crystal & system & theory & remark & mean nearest-neighbor distance of C [Å] & displacement of C from the lattice site [Å] & mean nearest-neighbor distance of the replaced atom in the undoped host [Å] \\
\hline
GaSb (F-43m) at a substitutional C doping level of 5.5×10²⁰ cm⁻³ (Ga-site dopant fraction x = 3.12%) & ordered array of neutral impurities with -43m local symmetry, at the pure host's r2SCAN+rVV10 lattice parameters & r2SCAN meta-GGA & not checked against measurements & 2.342 & 0.00 & 2.643 \\